Computed values

GGA-PBEsol gives KPtF3 (Pm-3m, no. 221) a N(E) within ~0.2 eV of EF of 0.255 states/eV per atom, a Hill shear modulus of 12.01 GPa, a polycrystalline Young's modulus (Hill) of 34.37 GPa, an elastic stiffness constant C11 of 135.3 GPa, an elastic stiffness constant C12 of 57.31 GPa and an elastic stiffness constant C44 of 3.89 GPa. HSE06+D3 gives TiBr2Cl (Amm2, no. 38) (on the lattice of ZrBr2Cl) a calculated energy gap of 1.8 eV. r²SCAN gives MnFe3Ni3 (R3m, no. 160) a N(E) within ~0.2 eV of EF of 0.889 states/eV per atom, a spin polarization near EF of -64.53 % and a max. atomic spin moment ms of 3.374 μ_B. HSE gives K2GaH5 (P4/mmm, no. 123) an elastic stiffness constant C33 of 59.66 GPa, an elastic stiffness constant C44 of 14.57 GPa, a polycrystalline Poisson's ratio ν (Hill average) of 0.219, a longitudinal sound velocity vl (polycrystalline) of 4.415 km/s, a polycrystalline transverse sound velocity of 2.647 km/s and a Debye temperature from elastic wave velocities of 349.2 K. LAK predicts that CsCl-type RuAl (-1.6% biaxial strain in the (110) plane) has a N(E) within ~0.2 eV of EF of 0.737 states/eV per atom, a mean Fermi velocity ⟨vF⟩ of 5.889 10⁵ m/s, an E(ε) − E(0) of 9.064 meV per atom and an avg. in-plane stress (+ = tension) of -6.984 GPa. HSE predicts that CsHfSb (P4/nmm, no. 129) has a calculated energy gap of 0.0 eV. AM05 gives Au6InSn (Cmmm, no. 65) a calculated energy gap of 0.0 eV. r²SCAN gives Ti3Ru4Ni2Al3 (P-3m1, no. 164) (P-3m1 order with 33% unlike pairs) an E_f of -0.8 eV/atom.